r²SCAN+rVV10 gives acetylacetone (enol) adsorbed on 4H-SiC(0001), with one OH on each top Si atom (coverage 1.02 per nm², intact) (remark: not checked against measurements; an idealized termination) an E_ads (negative for stable adsorption) of -0.64 eV.
HISS gives the H–Zr complex (Hᵢ–Zr_Hf) in m-HfO₂ (net magnetization 1 μB (q = 0), 0 μB (q = -1), metastable geometry for q = -1) (remark: one charge is never the lowest (negative U)) a configuration-coordinate difference ΔQ between the q = 0 and q = -1 equilibrium geometries of 2.49 amu^½ Å and a ΔR_max between charge states 0 and -1 of 0.16 angstrom.